Simulation summary

Calculations on a C-on-O substitution (C_{O}) in rock-salt MgO (charge +1, spin 3/2, about Oh symmetry, nucleus: Mg with 5 O at 1.98 to 2.10 Å and 1 C at 2.25 Å, 2.25 Å from the atom with the most spin, mean of 6 alike) with hybrid DFT (HSE06) (remark: the isotropic part lacks core polarization) yield an isotropic ²⁵Mg hyperfine coupling a of -1.00 MHz and an axial ²⁵Mg hyperfine coupling b (A∥ = a + 2b) of -0.78 MHz.